DFT results

DFT (PBEsol) predicts that MgCaZn3Se5 (space group Imm2) has a volume of 25.2 Å³/atom.
DFT (r2SCAN) gives PdPt2Bi2 (space group R-3m, no. 166) (under biaxial strain of +1% in the (0001) plane) a volume of 21.6 Å³/atom.
hybrid DFT (HSE06) predicts that LiLuNiSn (space group F-43m, no. 216) has a volume of 16.7 Å³/atom.
hybrid DFT (HSE06) predicts that Sn3Si2Ge (space group Cm, no. 8) has a volume of 27.5 Å³/atom.